| Formula | Space group | Functional | DOS at the Fermi level [per eV per atom] |
|---|---|---|---|
| Cu2ZnIn | P4/mmm | r²SCAN | 0.17 |